DFT results

According to r²SCAN molecular dynamics, the recoil ejection of H from the surface of dimerized Si(100) (2×1) precovered with one H per dimer atom and loaded with an additional 5.1 HF per nm² (outward normal impulse on an outermost hydrogen atom bound to 1 surface silicon atom, recoil energy 4.345 eV, one trajectory in a 1.18 nm² simulation cell at 0 K) has a max. H restoring force of 2.93 eV/Å, a H height change z − z0 at the peak restoring force of 0.80 angstrom, an exit angle relative to the surface normal as the hydrogen breaks free of 45 deg, a kinetic energy of the outgoing hydrogen atom transverse to the surface normal as it comes free of 0.23 eV, an Ek(slab) when the H gets clear of the surface of 0.06 eV and a greatest atomic displacement in the substrate at the instant the recoiling H escapes of 0.18 angstrom.
According to r²SCAN molecular dynamics, the recoil ejection of H from the surface of Ge(100)-2×1 fully covered by H-Ge-Ge-H dimers (kick 25° from the outward normal at a random open azimuth to the outermost H, which has 1 H-Ge bond to the surface, 1.28 nm² cell at 0 K, single trajectory after a 3.262 eV recoil) has a max. H restoring force of 2.49 eV/Å, a H height change z − z0 at the peak restoring force of 0.48 angstrom, an exit angle relative to the surface normal as the hydrogen breaks free of 35 deg, a kinetic energy of the outgoing hydrogen atom transverse to the surface normal as it comes free of 0.06 eV, an Ek(slab) when the H gets clear of the surface of 0.02 eV and a greatest atomic displacement in the substrate at the instant the recoiling H escapes of 0.03 angstrom.